LDA gives Hg7Sn [Fm-3m] a B0 of 54 GPa.
PBEsol gives ZrNb2W [P4/mmm] a B0 of 166 GPa.
SG4 predicts that MgHg3S2Se2 [R3m] has a B0 of 53 GPa.
PET-OMAD-S (machine-learned potential) predicts that Ge2SnTe2S2 [Cm] has a B0 of 35 GPa.
PET-MAD-S 1.6+D3(BJ) (machine-learned potential) predicts that HfTi3Sn2C6 [P3m1] has a B0 of 158 GPa.
HSE06 gives TiAu5 [P-62m] a B0 of 154 GPa.
PBEsol gives Rb2KTlBr4 [P2/m] a B0 of 16 GPa.
HSE06 predicts that ZrAu2Ga [Fm-3m] has a B0 of 141 GPa.
PBEsol predicts that V3Mo3Sb2 [R32] has a B0 of 218 GPa.
PBEsol predicts that LaY2In [P4/mmm] has a B0 of 42 GPa.
MACE-MPA-0 (machine-learned potential) gives Cd6HfO8 [Fm-3m] a B0 of 111 GPa.
r²SCAN gives V2Ga [I4/mmm] a B0 of 171 GPa.